Simulation summary

Task: estimate the DFT-r2SCAN result for ZnHfN2 (space group No. 156) (for T = 300 K).
Answer: frequency ω at which the normalized cumulative κL of 100 nm grains reaches 50% 98 cm-1 and frequency ω at which the normalized cumulative κL of 100 nm grains reaches 90% 191 cm-1

Q: What does r2SCAN+U+rVV10 give for Cs3CoCl5 (space group I4/mcm)?
A: The constant-volume specific heat (Cv, 298 K) is 0.340 kJ/(kg K).